Calculations on Ga7P4As2Sb [R3m] with GGA-PBEsol yield an average volume per atom of 21.9 A^3/atom. With r²SCAN, we obtain for In1 Mg1 Zn6 [P-6m2] (on the lattice of MgCu6In) an electrical resistivity at 300 K of 8.0 uOhm cm. With GGA-PBEsol, we obtain for Al1 As1 Ga1 In2 P3 [Cm] (+0.5% biaxial strain in the (010) plane) (remark: doubtful) a static k value of 13.6. With r²SCAN, we obtain for Mo2 Ni1 Ru1 [I4/mmm] an in-plane ρ_0 × λ (⊥ c) of 6.992 10⁻¹⁶ Ω m², an out-of-plane (c-axis) ρλ product of 10.12 10⁻¹⁶ Ω m² and a ΔE relative to P4/mmm of 10.82 meV per atom. Calculations on Ni3 P4 Y2 [P-4m2] with HSE06 yield a calculated band gap of 0.00 eV. With GGA-PBEsol, we obtain for K1 Se2 Y1 [R-3m] a calculated lowest direct bandgap of 2.600 eV. With HSE06, we obtain for C2 Ge3 Pb1 [P3m1] (at 5 GPa) a calculated band gap of 0.00 eV. Calculations on P1 Se4 Y1 [P-1] (at 0.5 GPa) with rVV10 (remark: without LO-TO splitting) yield a highest optical phonon frequency at Γ of 431 cm-1. With GGA-PBEsol, we obtain for Cu1 Rh2 Ru1 Zr8 [I4/mmm] an average volume per atom of 18.6 A^3/atom. Calculations on lutetium tantalate [P2/c] (+0.8% uniaxial strain along [010]) with HSE06 yield a maximum first-shell bond length around lutetium of 3.023 Å and an average transverse strain of -0.138 %. With RS-DDH+SOC, we obtain for As1 B4 In1 P1 Sb3 [P1] a calculated band gap of 0.98 eV. With r²SCAN-L, we obtain for Ge1 Ti2 [P4/nmm] a formation energy of -0.57 eV/atom.